Calculated properties

(0001) surface of InN, hydrogen-terminated away from the reaction site, reaction AlCl3(g) + NH2* → NH(AlCl2)* + HCl(g) (exchange with a surface group; the two bonds swap partners) at a surface In atom, fractional H surface coverage 0.75, In-H at a neighbouring site, slab supercell with 1.30 nm² surface area per side | rev-vdW-DF2//r2SCAN+rVV10 (remark: not checked against measurements; a higher saddle may lie on the way; other bonds change too; the saddle covers only a later part of the step; the saddle covers only part of the step; the saddle may be that of another motion; the surface rearranged as it relaxed) | reverse barrier (from an intermediate) 0.64 eV